DFT results

Within rev-vdW-DF2//r²SCAN+rVV10, the reaction Ru(EtCp)2 → C14H17Ru* + H* (by C-H scission; Ru(EtCp)2 = bis(ethylcyclopentadienyl)ruthenium) at a full inhibitor layer of butylamine (bound by BuNH2 → C4H10N* + ½ H2; 2.5 per nm²), less one molecule per cell, on Ru(0001) (clean surface) (1.57 nm² cell) (remark: not checked against measurements; a higher saddle may lie on the way; an unconfirmed saddle; the inhibitors move aside, over an unknown barrier) is found to have a transition-state energy referenced to the reactants at infinite separation of -1.01 eV, a transition-state energy relative to the adsorbed state of 0.14 eV and a change in transition-state energy on inhibition, inhibited minus uninhibited, most favourable site on each surface of 0.82 eV.
The reaction O-H* + Ru(chd)(CO)3 → O-Ru(CO)3(chd·H)* (Ru(chd)(CO)3 = tricarbonyl(1,3-cyclohexadiene)ruthenium) at a full inhibitor layer of trimethoxy(propyl)silane (bound by Si(nPr)(OMe)3 + H* → SiC5H13O2* + CH4O; 2.8 per nm²) on amorphous SiO2 with 4.1 OH per nm² (1.45 nm² cell) was studied in r²SCAN+rVV10 (remark: not checked against measurements; from a constrained structure, not a true saddle; one patch of a glass that a learned potential made; the slab has a lower form), where its transition-state energy referenced to the reactants at infinite separation equals 5.14 eV, its transition-state energy relative to the adsorbed state equals 5.75 eV and its change in transition-state energy on inhibition, inhibited minus uninhibited, most favourable site on each surface equals 5.23 eV.